Simulation summary

| Crystal | Symmetry | System | Theory | Remark | Result |
|---|---|---|---|---|---|
| KZnAs | P63/mmc | - | r2SCAN+rVV10 | - | formation energy relative to the convex hull 0.0 meV atom⁻¹; cohesion energy 2.48 eV/atom; mass per unit volume 3.86 g/cm^3 |
| Cu3NbTe3Se | R3m | holes | r2SCAN+SOC | The undoped crystal's own electrons and holes change the coefficient by 10 μV/K or more up to 10¹⁸ per cm³ at 900 K, and the second set's often at heavier doping and lower temperature too. Those values hang on the gap, and on giving electrons and holes the same relaxation time. r2SCAN usually makes a gap too narrow. HSE06 gives these bands a gap of 1.40 eV | Seebeck coefficient at 300 K and a carrier concentration of 1e+18 cm⁻³ 388 μV/K; Seebeck coefficient at 300 K and a carrier concentration of 1e+19 cm⁻³ 198 μV/K; Seebeck coefficient at 300 K and a carrier concentration of 1e+20 cm⁻³ 71 μV/K; Seebeck coefficient at 300 K and a carrier concentration of 1e+21 cm⁻³ 48 μV/K |